First-principles data

With r2SCAN ΔSCF, we obtain for a Zn atom (neighbours O at 1.93, 1.98 and 2.00 Å; H at 1.62 Å; nearest metal Zn at 2.72 Å; 1.62 Å from the defect) at an O vacancy holding one H (charge -1; as H on metal; the missing O was bonded to 1 Ga and 3 Zn; nearest metals Zn at 1.9 Å, Zn at 2.0 Å, Ga at 2.1 Å, Zn at 2.7 Å and Ga at 2.8 Å) in amorphous indium gallium zinc oxide with an atomic ratio of In:Ga:Zn = 1:3:6 (remark: not checked against measurements; a learned potential made the glass; metals trap two of the electrons, and in HSE06 such forms are almost never as stable as charge +1; without the cell's charged background, about 0.2 eV higher per unit of positive charge) a core-level Zn 2p binding-energy shift (relative to its element's mean in the defect-free film) of 0.10 eV.

Calculations on a Zn atom (neighbours O at 1.92, 1.97 and 2.27 Å; H at 1.59 Å; nearest metal Zn at 2.56 Å; 1.59 Å from the defect) at interstitial H (charge -1; as H on metal; nearest metals Zn at 1.6 Å, Zn at 1.7 Å, In at 3.0 Å, Zn at 3.0 Å and In at 3.1 Å) in amorphous In-Zn oxide (In:Zn = 1:3) with LAK ΔSCF on r2SCAN geometries (remark: not checked against measurements; a learned potential made the glass; the structure isn't a minimum in HSE06; usually not the lowest form at this charge; without the cell's charged background, about 0.2 eV higher per unit of positive charge) yield a core-level Zn 2p binding-energy shift (relative to its element's mean in the defect-free film) of 0.28 eV.

Calculations on a Zn atom (neighbours O at 1.91, 1.99 and 2.05 Å; H at 1.69 Å; nearest metal Ga at 2.89 Å; 1.69 Å from the defect) at an O vacancy holding one H (charge -1; as H on metal; the missing O was bonded to 1 Ga and 3 Zn; nearest metals Ga at 1.6 Å, Zn at 1.7 Å, Zn at 2.1 Å, Zn at 2.2 Å and Zn at 3.0 Å) in amorphous Ga-Zn oxide (Ga:Zn = 1:5) with LAK ΔSCF on r2SCAN geometries (remark: not checked against measurements; a learned potential made the glass; it may ionize in a larger cell; metals trap two of the electrons, and in HSE06 such forms are almost never as stable as charge +1; without the cell's charged background, about 0.2 eV higher per unit of positive charge) yield a core-level Zn 2p binding-energy shift (relative to its element's mean in the defect-free film) of 0.24 eV.

Calculations on a Zn atom (neighbours O at 1.81, 1.84 and 2.04 Å; nearest metal Zn at 2.79 Å; 2.12 Å from the defect) at an O vacancy (charge +2; the missing O was bonded to 1 Ga and 3 Zn; nearest metals Zn at 2.1 Å, Zn at 2.3 Å, Zn at 2.5 Å, Ga at 3.1 Å and Zn at 3.3 Å) in amorphous Ga-Zn oxide (Ga:Zn = 1:2) with HSE06 ΔSCF on r2SCAN geometries (remark: not checked against measurements; a learned potential made the glass; includes a lasting rearrangement of the glass; without the cell's charged background, about 0.2 eV higher per unit of positive charge) yield a core-level Zn 2p binding-energy shift (relative to its element's mean in the defect-free film) of 0.80 eV.

Calculations on a Zn atom (neighbours O at 1.94, 1.99 and 2.04 Å; H at 1.64 Å; nearest metal Zn at 2.70 Å; 1.64 Å from the defect) at an O vacancy with one H 2.1 Å away (charge -1; as H on metal; the missing O was bonded to 2 Ga and 1 Zn; the metals nearest to the vacant site are Ga at 1.4 Å, Ga at 1.4 Å, Zn at 2.1 Å, In at 3.1 Å and Zn at 3.1 Å) in amorphous indium gallium zinc oxide with an atomic ratio of In:Ga:Zn = 1:1:2 with r2SCAN ΔSCF (remark: not checked against measurements; a learned potential made the glass; metals trap two of the electrons, and in HSE06 such forms are almost never as stable as charge +1; without the cell's charged background, about 0.2 eV higher per unit of positive charge) yield a core-level Zn 2p binding-energy shift (relative to its element's mean in the defect-free film) of -0.18 eV.

Calculations on the nearest metal to an H on metal at an O vacancy holding one H (charge -1; with two electrons trapped on metals) in amorphous indium gallium zinc oxide with an atomic ratio of In:Ga:Zn = 5:1:6 with LAK ΔSCF on r2SCAN geometries (remark: not checked against measurements; a learned potential made the glass; without the cell's charged background, about 0.2 eV higher per unit of positive charge; most sites may ionize in a larger cell; some sites aren't minima in HSE06; some sites include a lasting rearrangement of the glass; most sites are probably less stable than at charge +1) yield a core-level Zn 2p binding-energy shift (relative to its element's mean in the defect-free film, mean over 13 sites where that is Zn) of 0.14 eV, a core-level Zn 2p binding-energy shift (relative to its element's mean in the defect-free film, lowest of 13 sites where that is Zn) of -0.14 eV and a core-level Zn 2p binding-energy shift (relative to its element's mean in the defect-free film, highest of 13 sites where that is Zn) of 0.44 eV.

Calculations on a Zn atom (neighbours O at 1.90, 2.02 and 2.05 Å; H at 1.60 Å; nearest metal Zn at 2.92 Å; 1.6 Å from the defect) at interstitial H (charge -1; as H on metal; nearest metals Zn at 1.6 Å, In at 2.2 Å, Zn at 2.4 Å, In at 3.1 Å and Zn at 3.1 Å) in amorphous In-Zn oxide (In:Zn = 1:2) with r2SCAN ΔSCF (remark: not checked against measurements; a learned potential made the glass; usually not the lowest form at this charge; without the cell's charged background, about 0.2 eV higher per unit of positive charge) yield a core-level Zn 2p binding-energy shift (relative to its element's mean in the defect-free film) of -0.10 eV.

Calculations on the nearest metal to an H on metal at an O vacancy holding one H (charge +1) in amorphous In-Ga-Zn oxide (In:Ga:Zn = 1:3:2) with r2SCAN ΔSCF (remark: not checked against measurements; a learned potential made the glass; without the cell's charged background, about 0.2 eV higher per unit of positive charge) yield a core-level Zn 2p binding-energy shift (relative to its element's mean in the defect-free film, mean over 4 sites where that is Zn) of 0.36 eV, a core-level Zn 2p binding-energy shift (relative to its element's mean in the defect-free film, lowest of 4 sites where that is Zn) of 0.19 eV and a core-level Zn 2p binding-energy shift (relative to its element's mean in the defect-free film, highest of 4 sites where that is Zn) of 0.58 eV.

Calculations on a Zn atom (with a share of the trapped electrons; neighbours O at 1.94 and 1.99 Å; H at 1.88 Å; nearest metal Zn at 2.76 Å; 1.88 Å from the defect) at an O vacancy holding one H (charge -1; as H on metal; the missing O was bonded to 1 In and 2 Zn; nearest metals Zn at 1.8 Å, In at 2.4 Å, Zn at 2.4 Å, In at 3.4 Å and Zn at 3.7 Å) in indium zinc oxide (amorphous, 1 In per 1 Zn) with r2SCAN ΔSCF (remark: not checked against measurements; a learned potential made the glass; it may ionize in a larger cell; metals trap two of the electrons, and in HSE06 such forms are almost never as stable as charge +1; without the cell's charged background, about 0.2 eV higher per unit of positive charge) yield a core-level Zn 2p binding-energy shift (relative to its element's mean in the defect-free film) of -0.29 eV.

With LAK ΔSCF on r2SCAN geometries, we obtain for a Zn atom (neighbours O at 1.88, 1.91, 2.03 and 2.17 Å; nearest metal In at 3.05 Å; 3.6 Å from the defect) at an O vacancy (charge +2; the missing O was bonded to 3 In; nearest metals In at 2.1 Å, In at 2.5 Å, In at 2.8 Å, Zn at 3.0 Å and Zn at 3.3 Å) in indium zinc oxide (amorphous, 2 In per 1 Zn) (remark: not checked against measurements; a learned potential made the glass; includes a lasting rearrangement of the glass; without the cell's charged background, about 0.2 eV higher per unit of positive charge) a core-level Zn 2p binding-energy shift (relative to its element's mean in the defect-free film) of 0.06 eV.

Calculations on a Zn atom (neighbours O at 2.02, 2.05, 2.07, 2.11 and 2.42 Å; H at 1.85 Å; nearest metal Ga at 2.82 Å; 1.85 Å from the defect) at interstitial H (charge -1; as H on metal; nearest metals Zn at 1.9 Å, Ga at 2.0 Å, In at 2.1 Å, In at 3.1 Å and In at 3.1 Å) in amorphous indium gallium zinc oxide with an atomic ratio of In:Ga:Zn = 10:1:1 with HSE06 ΔSCF on r2SCAN geometries (remark: not checked against measurements; a learned potential made the glass; usually not the lowest form at this charge; without the cell's charged background, about 0.2 eV higher per unit of positive charge) yield a core-level Zn 2p binding-energy shift (relative to its element's mean in the defect-free film) of 0.36 eV.

Calculations on a Zn atom (neighbours O at 1.95, 1.97 and 1.98 Å; H at 1.66 Å; nearest metal Zn at 2.92 Å; 1.66 Å from the defect) at an O vacancy with one H 2.6 Å away (charge +1; as H on metal; the missing O was bonded to 1 In and 3 Zn; the metals nearest to the vacant site are Zn at 2.4 Å, Zn at 2.6 Å, Zn at 2.7 Å, In at 2.9 Å and Zn at 3.1 Å) in amorphous In-Zn oxide (In:Zn = 1:5) with HSE06 ΔSCF on r2SCAN geometries (remark: not checked against measurements; a learned potential made the glass; includes a lasting rearrangement of the glass; without the cell's charged background, about 0.2 eV higher per unit of positive charge) yield a core-level Zn 2p binding-energy shift (relative to its element's mean in the defect-free film) of 0.47 eV.

Calculations on a Zn atom (with a share of the trapped electrons; neighbours O at 1.93, 2.00 and 2.12 Å; nearest metal Ga at 2.56 Å; 1.77 Å from the defect) at an O vacancy (charge 0; the missing O was bonded to 1 Ga and 2 Zn; nearest metals Ga at 1.5 Å, Zn at 1.8 Å, Zn at 2.1 Å, Ga at 2.8 Å and Ga at 3.3 Å) in gallium zinc oxide (amorphous, 1 Ga per 1 Zn) with LAK ΔSCF on r2SCAN geometries (remark: not checked against measurements; a learned potential made the glass) yield a core-level Zn 2p binding-energy shift (relative to its element's mean in the defect-free film) of -0.15 eV.

Calculations on a Zn atom (with a share of the trapped electrons; neighbours O at 1.95, 2.01 and 2.07 Å; nearest metal Ga at 2.41 Å; 1.89 Å from the defect) at an O vacancy holding one H (charge -1; as H on metal; the missing O was bonded to 1 In, 1 Ga and 1 Zn; nearest metals Ga at 1.8 Å, Zn at 1.9 Å, Zn at 2.5 Å, In at 2.7 Å and Ga at 3.6 Å) in amorphous indium gallium zinc oxide with an atomic ratio of In:Ga:Zn = 2:1:2 with HSE06 ΔSCF on r2SCAN geometries (remark: not checked against measurements; a learned potential made the glass; it may ionize in a larger cell; metals trap two of the electrons, and in HSE06 such forms are almost never as stable as charge +1; without the cell's charged background, about 0.2 eV higher per unit of positive charge) yield a core-level Zn 2p binding-energy shift (relative to its element's mean in the defect-free film) of -0.45 eV.

With r2SCAN ΔSCF, we obtain for a random atom in amorphous indium gallium zinc oxide with an atomic ratio of In:Ga:Zn = 1:4:1 (pristine) (remark: not checked against measurements; a learned potential made the glass) a core-level Zn 2p binding-energy shift (relative to its element's mean in the defect-free film, mean over the 9 sites where it's bonded to 4 O) of 0.01 eV and a core-level Zn 2p binding-energy shift (relative to its element's mean in the defect-free film, mean over the 7 sites where it's bonded to 5 O) of -0.11 eV.

With r2SCAN ΔSCF, we obtain for a Zn atom (neighbours O at 1.87, 1.92, 1.94 and 2.46 Å; nearest metal Ga at 2.82 Å; 2.81 Å from the defect) at interstitial H (charge +1; as a hydroxyl; nearest metals Ga at 2.3 Å, Ga at 2.5 Å, Ga at 2.5 Å, Ga at 2.7 Å and Zn at 2.8 Å) in gallium zinc oxide (amorphous, 2 Ga per 1 Zn) (remark: not checked against measurements; a learned potential made the glass; includes a lasting rearrangement of the glass; without the cell's charged background, about 0.2 eV higher per unit of positive charge) a core-level Zn 2p binding-energy shift (relative to its element's mean in the defect-free film) of 0.65 eV.

Calculations on a Zn atom (neighbours O at 1.87, 1.95, 2.17 and 2.27 Å; nearest metal Ga at 3.14 Å; 3.82 Å from the defect) at an O vacancy (charge +2; the missing O was bonded to 3 In and 1 Ga; nearest metals In at 2.0 Å, In at 2.2 Å, Ga at 2.4 Å, In at 2.8 Å and Zn at 3.6 Å) in low-density a-InGaZnO4 (ρ = 4.75 g/cm³) with r2SCAN ΔSCF (remark: not checked against measurements; a learned potential made the glass; includes a lasting rearrangement of the glass; without the cell's charged background, about 0.2 eV higher per unit of positive charge) yield a core-level Zn 2p binding-energy shift (relative to its element's mean in the defect-free film) of 0.11 eV.

With PBEsol ΔSCF on HSE06 geometries, we obtain for a Zn atom (bonded to 4 O at 1.88 to 2.08 Å; 2.0 Å from the defect's centre; 1.1 Å into the amorphous InGaZnO4 from the interface) at an O vacancy (charge +2; 2.2 Å into the amorphous InGaZnO4 from the interface) in a stack of amorphous SiO2 on amorphous InGaZnO4 (remark: atoms' shifts narrowly missed their lab check; one small model of the interface; includes a wider rearrangement of the stack; an unsure alignment; the defect has rebonded away from its first site) a core-level Zn 2p binding-energy shift (relative to the same atom without the defect) of 0.05 eV, an initial-state part of the Zn 2p shift (relative to the same atom without the defect) of 0.14 eV and a final-state (screening) part of the Zn 2p shift (relative to the same atom without the defect) of -0.09 eV.